Calculated properties

We ran HSE06 on P on Si's site next to interstitial H in beta-Si3N4 (P63/m) (charge -1, spin 1/2, about C1 symmetry) (remark: this charge is never the stable one) and found that its spin population summed over all H atoms is 0.00 electrons, its spin population summed over all N atoms is 0.31 electrons, its spin population summed over all P atoms is 0.60 electrons and its spin population summed over all Si atoms is 0.09 electrons. When H_{i} in hafnon (HfSiO4) (0 charge state, S = 1/2, symmetry close to C2) is calculated with r2SCAN on HSE06 geometries (remark: this charge is never the stable one), the spin population summed over all H atoms is 0.58 electrons, the spin population summed over all Hf atoms is 0.02 electrons, the spin population summed over all O atoms is 0.40 electrons and the spin population summed over all Si atoms is 0.00 electrons. When the N_{i}-H_{i} complex in monoclinic HfO2 (P2_1/c) (-1 charge state, S = 1/2, symmetry close to C1) is calculated with DD-PBE0 on HSE06 geometries (remark: this charge is never the stable one), the spin population summed over all H atoms is 0.02 electrons, the spin population summed over all Hf atoms is 0.02 electrons, the spin population summed over all N atoms is 0.55 electrons and the spin population summed over all O atoms is 0.41 electrons. When the H_{i}-N_{O} complex in monoclinic ZrO2 (P2_1/c) (q = +1, S = 1/2, 3-fold coordinated O site with a mean Zr–O distance of 2.09 Å, approximate C1 symmetry) is calculated with PBEsol on HSE06 geometries (remark: this charge is never the stable one), the spin population summed over all H atoms is 0.04 electrons, the spin population summed over all N atoms is 0.63 electrons, the spin population summed over all O atoms is 0.33 electrons and the spin population summed over all Zr atoms is 0.01 electrons. We ran PBEsol on HSE06 geometries on P on Si's site next to interstitial H in Si2N2O (Cmc21) (charge -1, spin 1/2, about C1 symmetry) (remark: this charge is never the stable one) and found that its spin population summed over all H atoms is 0.00 electrons, its spin population summed over all N atoms is 0.22 electrons, its spin population summed over all O atoms is 0.09 electrons, its spin population summed over all P atoms is 0.63 electrons and its spin population summed over all Si atoms is 0.05 electrons.